Computed values

r2SCAN gives tetragonal PtCuAl2 in P4/mmm an in-plane ρ0 × λ (⊥ c) of 10.19 10⁻¹⁶ Ω m² and a c-axis resistivity scaling figure of merit (ρ0λ) of 9.159 10⁻¹⁶ Ω m².